Computed values

Compound; Space group; Case; Functional; Remark; Result
gas-phase dissociative electron attachment e⁻ + Bi(vinyl)2 → Bi(vinyl) + C2H3⁻; -; -; PBE0-D3(BJ)//ωB97X-D3(BJ); not checked against measurements; thermodynamic threshold (T = 0 K) 1.67 eV
Mo; Im-3m, cubic; indium as a solute on the (110) face, surface: vicinal (5 4 -1) (no reconstruction), step-edge direction: [1-11], terrace width: 11.5 Å, coverage: 1 In per 8.1 Å of step, In site: terrace adatom; GGA-PBEsol; converged only to about 0.04 eV; work function change relative to the clean surface -0.17 eV
m-HfO2; -; Ti at the Hf position, μ_tot(q = -1) = 1 μB, μ_tot(q = -2) = 2 μB; HISS; "the host also self-traps holes; such values missed their lab check"; emission FWHM at 0 K for hole capture in charge state -2 0.60 eV
free pair of neutral magnesium and aluminum atoms; -; lowest state found, referenced to the free atoms; scalar-relativistic MP2; not checked against measurements; "V(r = 2.4 Å) 0.129 eV; V(r = 2.6 Å) -0.170 eV"
free pair of neutral iron and lutetium atoms; -; lowest state found, referenced to the free atoms; scalar-relativistic PBE0; not checked against measurements; "V(r = 0.3 Å) 10123.6 eV; V(r = 0.35 Å) 6711.7 eV; V(r = 0.4 Å) 4528.9 eV; V(r = 0.45 Å) 3131.7 eV; V(r = 0.5 Å) 2225.6 eV; V(r = 0.6 Å) 1190.8 eV"
gas-phase abstraction from MoCl5 by CH3 to form MoCl4 and CH3Cl; -; -; PW6B95-D3(BJ)//ωB97X-D3(BJ); the same calculation in ωB97M-V missed its lab check on transition metals' reaction enthalpies; 298 K reaction enthalpy -174.7 kJ mol⁻¹
low-density a-InGaZnO4 model with ρ = 4.75 g·cm⁻³; -; "O atom (bonded to 3 In and 1 Zn; 3.28 Å from the defect) at interstitial H (charge +1; as a hydroxyl; nearest metals In at 2.5 Å, In at 2.6 Å, In at 2.7 Å, Zn at 2.9 Å and Ga at 3.2 Å)"; r²SCAN; "not checked against measurements; a learned potential made the glass; without the cell's charged background, about 0.2 eV higher per unit of positive charge; with the core hole its sign may differ"; "O 1s XPS binding energy shift (initial-state approximation) referenced to the mean of all O sites in the defect-free film 0.51 eV; O 1s binding energy shift without final-state effects, relative to the same atom in the absence of the defect 0.46 eV"
H interstitial in amorphous In-Ga-Zn-O (In:Ga:Zn = 2:2:1); -; charge: -1, H–In bonds: 1.89 Å and 2.00 Å, nearest O to H: 2.52 Å; r²SCAN; "a learned potential made the glass; this method's wavenumbers just missed their lab check"; "largest harmonic wavenumber of the hydrogen vibrations 1360 cm-1; QTAIM charge of H -0.47 e"
zinc-blende AlAs; -; Si at the As position, q = -1, defect density 1×10²⁰ cm⁻³, without phonon-carrier scattering; r2SCAN + T-matrix and Boltzmann transport; "this method missed its lab check on dopants that give free carriers; the defect's scattering is probably a little low"; "lattice thermal conductivity reduction at 300 K 36 %; 1/κ_defective − 1/κ_pristine at 300 K 5.5 m K/kW"
HfCp(NMe2)3 adsorbed on α-cristobalite SiO2(101) with 4.9 single silanols per nm²; -; non-dissociative adsorption, θ = 0.61 nm⁻²; r2SCAN+rVV10; -; "shortest O-H···N hydrogen bond length, from surface H to acceptor N 1.57 Å; largest change in Hf-N bond length on adsorption 0.083 Å; largest change in C-N bond length on adsorption 0.022 Å; largest change in Hf-C bond length on adsorption -0.019 Å"
clean (0001) surface of ruthenium; -; "tetrakis(dimethylamido)hafnium adsorbed on a full inhibitor layer of trimethoxy(propyl)silane (bound by Si(nPr)(OMe)3 → SiC6H15O3* + ½ H2; 1.9 per nm²), supercell area of 1.57 nm²"; r2SCAN+rVV10; -; "smallest separation between an N atom of the molecule and an H atom of an inhibitor 2.61 Å; z(Hf, precursor) − z(top heavy atom, undisturbed layer) 2.2 Å; net Bader charge of the adsorbed molecule 0.01 e"
interstitial O in a stack of amorphous HfO2 between W(110) electrodes with 6.2 more O per nm²; -; 1.4 Å from the electrode's outer plane at interface 2, 8.8×10¹³ per cm²; LAK; one site in one model; "defect-induced gain in Bader electrons of the electrode -1.06; Q_Bader(O) -1.32 e"